Simulation summary

Calculations on SrBa2Cl6 (space group P-6, no. 174) with DD-r²SCANH with spin-orbit coupling yield an excess of the least direct gap over the band gap by DD-r2SCANH of 0.00 eV. With DD-r²SCANH with spin-orbit coupling, we obtain for Cu5LuS4 (space group P2/m, no. 10) an excess of the least direct gap over the band gap by DD-r2SCANH of 0.12 eV. With DD-r²SCANH with spin-orbit coupling, we obtain for Li2HfO3 (space group C2/c) an excess of the least direct gap over the band gap by DD-r2SCANH of 0.12 eV. With DD-r²SCANH, we obtain for Na7O2Cl3 (space group I4/mmm, no. 139) an excess of the least direct gap over the band gap by DD-r2SCANH of 0.00 eV.